First-principles data

Crystal	System	Method	Remark	Result
gaseous Zn(acac)2(OH2)	acac: acetylacetonato	PBE0-D3(BJ)	-	shortest Zn-O distance, centre to ligand 1.928 Å; d_max(Zn-O), center to ligand 3.646 Å; IAO charge on the central Zn 1.53 e; central-atom Zn charge from Bader charge analysis 1.39 e
baddeleyite-type TiO2	relaxed to zero stress	HSE06 on r2SCAN+rVV10 geometries	not checked against measurements; the baddeleyite-type cell is probably only metastable; these methods wrongly put other TiO2 phases below rutile; the baddeleyite-type cell's phonons weren't tested	total energy referenced to the rutile polymorph 126.3 meV per formula unit
amorphous oxide with a metal composition of In:Ga:Zn = 3:1:2	O atom (bonded to 1 In and 2 Ga; 3.09 Å from the defect) at interstitial H (charge -1; as H on metal; nearest metals In at 1.7 Å, In at 3.1 Å, In at 3.3 Å, Ga at 3.6 Å and Zn at 3.7 Å)	HSE06 on r2SCAN geometries	such values missed their lab check; a learned potential made the glass; usually not the lowest form at this charge	¹⁷O quadrupole coupling C_Q (eQV_zz/h) 5.35 MHz
neutral Y atom interacting with a neutral Ag atom in vacuum	lowest-lying state found, central collision (b = 0), energy in the centre-of-mass frame	scalar-relativistic Hartree-Fock	not checked against measurements	r_min at 1 eV 2.341 Å; r_min at 3 eV 2.096 Å; r_min at 10 eV 1.754 Å; r_min at 30 eV 1.453 Å; r_min at 100 eV 1.159 Å; r_min at 300 eV 0.920 Å
amorphous oxide with a metal composition of In:Ga:Zn = 1:3:2	O atom (neighbours Zn at 1.99 Å (which has 4 O), Ga at 2.06 Å (5 O), In at 2.22 Å (5 O), In at 2.39 Å (4 O); 3.49 Å from the defect) at an O vacancy holding one H (charge 0; as H on metal; the missing O was bonded to 1 In, 1 Ga and 1 Zn; nearest metals Zn at 1.9 Å, In at 2.2 Å, Ga at 2.9 Å, Zn at 3.3 Å and Zn at 3.7 Å)	r²SCAN	not checked against measurements; a learned potential made the glass; this form is never the stable one in HSE06	¹⁷O a_iso -45.5 MHz; ¹⁷O hyperfine coupling A_xx (smallest-magnitude principal value) -34.7 MHz; ¹⁷O HFC tensor principal value of intermediate magnitude -34.7 MHz; largest-magnitude principal value of the ¹⁷O hyperfine tensor -67.0 MHz
O interstitial in a metal–insulator–metal stack of amorphous Al2O3 with Pt(111) electrodes	1.2 Å from the outermost atomic plane of the electrode at interface 1, 9.9×10¹³ cm⁻²	HSE	one site in one model; run without spin; not checked against measurements	E^f at E_F of the metal electrode, vs. O2 molecules -0.81 eV
subsurface interstitial P under the Al/Ir-terminated IrAl(110) surface	2.0 P atoms/nm², most stable site 2.15 to 4.3 Å deep	r2SCAN+rVV10 on rescaled rev-vdW-DF2 geometries	the same calculation in rev-vdW-DF2 missed its lab check on pure metals; a whole plane shifted sideways, so it may depend on the slab's size; metastable, as a structure with a displaced host atom lies lower	E_abs = E(host + P) − E(host) − [E(PH3, gas) − 3/2 E(H2, gas)] 5.67 eV; energy relative to the adsorbed state P* 6.77 eV
gaseous NH2Br	name: bromoamine	binary-encounter-Bethe (BEB) theory on Hartree-Fock orbitals with an ωB97M-V threshold	not checked against measurements	peak total electron-impact ionisation cross-section 6.57 Å²; electron kinetic energy at the ionisation cross-section peak (E_peak) 69 eV
the reaction CH3CHC(O)CHC* → CH2CHC(O)CHC* + H* on Ru(0001)	-	rev-vdW-DF2	not checked against measurements	reaction energy with each species adsorbed separately -0.43 eV
hydroxylated monoclinic HfO2(-111) surface (2.3 terminal OH/nm², 2.3 bridging OH/nm²)	surface O atom (bonded to 2 Hf, and to Hf of the adsorbate; 0.5 Å below the adsorbate-free surface's top heavy atom; one of 2 alike) beside the adsorbed product of the step O-H* + (O)2Hf(NEtMe)2* → (O)3Hf(NEtMe)* + HNEtMe (earlier: Hf(NEtMe)4 binds at O-H and loses NEtMe as HNEtMe, then the grafted group loses NEtMe as HNEtMe to another O-H), surface concentration Γ = 0.76 nm⁻²	r2SCAN+rVV10	the product may have lower forms	minimum O–Hf bond length 2.12 Å; length of the longest oxygen–hafnium bond 2.22 Å; bond length between surface O and adsorbate Hf 1.97 Å
the gas-phase dissociation InMe(NMe2) → In(NMe2) + CH3	-	ωB97M-V//ωB97X-D3(BJ)	not checked against measurements	bond dissociation energy D_0 0.82 eV
interstitial B at the (211) twin boundary in θ-CuAl2	with 1.36 solute atoms per square nanometre	r2SCAN + Landauer transport	this method missed its lab check on pure metals' clean boundaries; may include another fault beside the boundary; may not be converged	change in specific resistance relative to the clean grain boundary 0.071 fΩ m²; AR 0.985 fΩ m²; mean electron reflection probability 48.4 %; Landauer–Büttiker conductance per unit area 0.4911 ×10¹⁵ S/m²
neutral H atom interacting with a neutral Ca atom in vacuum	lowest-energy state found, separate α and β spatial orbitals	scalar-relativistic r2SCAN	-	2M_S at R = 0.4 Å 1; 2M_S at R = 0.45 Å 1; 2M_S at R = 0.5 Å 1; 2M_S at R = 0.6 Å 1; 2M_S at R = 0.7 Å 1; 2M_S at R = 0.8 Å 1
Ge–Ge bond rupture on H₂O attack in aqueous medium (germanium represented by the cluster Ge(GeH3)3–GeH3)	microsolvated by 3 additional waters, in pure water, direct adduct-free channel, not the lowest channel located	ωB97M-V/SMD//B3LYP-D4	this method missed its lab check; ωB97M-V's barriers for Ge and SiGe are far above those from measured etch rates	effective activation Gibbs energy at 25 °C (maximum rise above the lowest preceding minimum, reactants included) 199.0 kJ mol⁻¹
silyl-transfer reaction TiI4 + SiH4 → Ti(SiH3)I3 + HI in the gas phase	-	ωB97M-V//ωB97X-D3(BJ)	not checked against measurements	molar reaction enthalpy Δ_rH at T = 298 K 135.8 kJ mol⁻¹; reaction Gibbs free energy (T = 100 °C, p = 1 bar) 126.3 kJ mol⁻¹; reaction Gibbs free energy (T = 200 °C, p = 1 bar) 123.5 kJ mol⁻¹; reaction Gibbs free energy (T = 300 °C, p = 1 bar) 120.4 kJ mol⁻¹; reaction Gibbs free energy (T = 400 °C, p = 1 bar) 117.2 kJ mol⁻¹
a-InZnO (In:Zn = 2:1)	Zn atom (bonded to 4 O at 1.96 to 2.10 Å), no defects, quench #2	LAK on r2SCAN geometries	such values missed their lab check; a learned potential made the glass	zinc-67 quadrupolar coupling C_Q 29.3 MHz
amorphous SiO2 with a surface Si-CH3 density of 4.1 nm⁻²	C atom (in a molecule with no bond to the surface; bonded to 2 H, N and C; one of 4 alike) of intact adsorbed Hf(NEtMe)4, surface concentration Γ = 0.69 nm⁻²	PBEsol ΔSCF on r2SCAN+rVV10 geometries	not checked against measurements; one small patch, and a learned potential made the glass	ΔBE(C 1s) vs. gas-phase TEMAHf (reference C bonded to 2 H, N and C) -0.75 eV
initially bare Si0.5Ge0.5(100), with buckled dimers (p(2×2)), after adsorbing 3.3 HF per nm²	1.23 nm² surface cell	r2SCAN+rVV10	from a provisional projection; one random arrangement of the alloy	pre-modification mean ICOHP of intact back-bonds to Ge and Si at surface Si sites that receive 1 added F -5.56 eV; post-modification mean ICOHP of intact back-bonds to Ge and Si at surface Si sites with 1 added F -5.45 eV
reaction Ti(CH3C(CH2)CH3)(N(CH3)2)2Cl* → Ti(N(CH3)2)2Cl* + CH3C(CH2)CH3* on Al-terminated Al3Ti(110)	-	RPBE//rev-vdW-DF2	this method puts whole depositions too far uphill	reaction energy with each species adsorbed separately -1.07 eV
gaseous PClBr2⁻	doublet, anion of: dibromochlorophosphine	ωB97X-D3(BJ)	-	net Hirshfeld charge on the P atom 0.06 e; net Hirshfeld charge on the Cl atom -0.16 e; partial charge per Br atom (Hirshfeld) -0.45 e; Hirshfeld spin on P 0.75; Hirshfeld spin on Cl 0.10; integrated spin density on each Br atom (Hirshfeld partitioning) 0.07
single Cu adatom at a close-packed step on Cu(100) with Ru in every other edge site	-	transition-state theory on RPBE with PBEsol's prefactor	the same calculation in r2SCAN+rVV10 missed its lab check on barriers; the added element's arrangement is assumed	per-path rate constant for interlayer hopping down the step at 25 °C 840 s⁻¹; per-path rate constant for interlayer hopping down the step at 100 °C 73000 s⁻¹; per-path rate constant for interlayer hopping down the step at 250 °C 1.2e+07 s⁻¹; per-path rate constant for interlayer hopping down the step at 400 °C 2e+08 s⁻¹
a-InZnO (In:Zn = 1:1)	O atom (bonded to 2 In and 2 Zn; 3.35 Å from the defect) at interstitial H (charge -1; as a hydroxyl; nearest metals Zn at 2.5 Å, Zn at 2.5 Å, Zn at 2.6 Å, In at 2.6 Å and In at 2.6 Å)	r²SCAN	such values missed their lab check; a learned potential made the glass; metals trap two of the electrons, and in HSE06 such forms are almost never as stable as charge +1	¹⁷O quadrupole coupling C_Q (eQV_zz/h) 1.65 MHz; quadrupolar asymmetry parameter η_Q 0.75
F on O's site in amorphous InGaZnO4	at an O site originally bonded to Ga at 1.85 Å, Zn at 2.05 Å, In at 2.16 Å, In at 2.55 Å	DD-PBE0	a learned potential made the glass; not checked against measurements; one site in one model	O vacancy filling energy relative to ½F2 (q = 0 empty, q = +1 filled, E_F at the CBM, negative if exothermic) -4.36 eV; O vacancy filling energy relative to ½F2 (q = +2 empty, q = +1 filled, E_F at the CBM, negative if exothermic) -5.14 eV
diamond cubic silicon	B–vacancy pair, spin magnetic moments of 1 and 2 μB in charge states 0 and -1, respectively	HSE	the spin is unsure; such energies were too low in their lab check	vertical emission energy for recombination of a conduction band electron with the defect in charge state 0 0.13 eV; vertical defect-to-conduction-band transition energy, initial charge -1 0.59 eV; vertical optical emission energy, defect to valence band, charge -1 before capture 0.55 eV; vertical optical ionization energy, hole to the valence band, initial charge state 0 1.01 eV
gaseous TiF(NH3)	name: amminefluorotitanium	ωB97M-V//ωB97X-D3(BJ)	a ground state's spin is unsure	Ti 4s contribution to the hole orbital after ionisation without geometry relaxation 62 %; Ti 3d contribution to the hole orbital after ionisation without geometry relaxation 31 %; rms radius of the hole orbital for vertical ionization 2.0 Å
180° DW on (31-40) in wurtzite-type GaN	IDB*, kink density 1 per 3.5 cells, wall displacement via kink migration, ε_xx = ε_yy = +4% with z along the polar axis	r2SCAN+rVV10	this method missed its lab check	excess thickness due to the domain wall 6 pm
neutral Rb atom interacting with a neutral Ag atom in vacuum	lowest-energy state found, separate α and β spatial orbitals	scalar-relativistic r2SCAN	-	expectation value of the S² operator with the atoms 0.7 Å apart 2.01; expectation value of the S² operator with the atoms 0.8 Å apart 0.00; expectation value of the S² operator with the atoms 0.9 Å apart 0.00; expectation value of the S² operator with the atoms 1 Å apart 0.00; expectation value of the S² operator with the atoms 1.1 Å apart 0.00; expectation value of the S² operator with the atoms 1.2 Å apart 0.00
fourth transition state in the aqueous cleavage of the Si-N bond of Si(NH2)2F-NHSiH3 (a cluster model of silicon nitride) by acid hydrolysis with H3O⁺	4 further explicit waters, etchant at 1 mol/L, associative path; at this point: Si-N breaks	ωB97M-V/SMD//B3LYP-D4	-	IAO partial charge of the central Si 1.94 e; leaving N atom charge (IAO) -1.03 e
inward diffusion of B at the Mo(110) surface	1.8 B atoms/nm², from its most stable site on the surface to that up to 2.15 Å deep	rev-vdW-DF2	not checked against measurements	E_a (overall, without ZPE) 1.04 eV; zero-point energy correction to the barrier -0.01 eV; pre-exp. factor (300 °C) 5.2e+12 s⁻¹
gas-phase dissociative ionization e⁻ + GeMe3Et → GeMe2Et⁺ + CH3 + 2 e⁻	-	PBE0-D3(BJ)//ωB97X-D3(BJ)	not checked against measurements	0 K thermochemical limit for the reaction 9.52 eV
the reaction MoF2* → MoF* + F* on Mo/N-terminated β-Mo2N(001)	-	r2SCAN+rVV10//rev-vdW-DF2	the same calculation in rev-vdW-DF2 missed its lab check	activation barrier relative to the adsorbed reactant 0.76 eV
amorphous In-Ga-Zn oxide (In:Ga:Zn = 1:1:2)	In atom (neighbours O at 2.06, 2.08, 2.19 and 2.43 Å; nearest metal Zn at 3.11 Å; 2.04 Å from the defect) with the most spin in its sphere at an O vacancy (charge +1; the missing O was bonded to 1 In and 2 Zn; nearest metals Zn at 1.9 Å, In at 2.0 Å, Zn at 2.4 Å, Zn at 2.8 Å and In at 3.4 Å)	LAK on r2SCAN geometries	not checked against measurements; a learned potential made the glass; the isotropic part lacks core polarization; this form is never the stable one in HSE06	isotropic part of the ¹¹⁵In hyperfine tensor 2678 MHz; smallest-magnitude principal value of the ¹¹⁵In hyperfine tensor 2599 MHz; A_mid(¹¹⁵In) (hyperfine principal value of intermediate magnitude) 2605 MHz; principal value of A(¹¹⁵In) with the largest magnitude 2831 MHz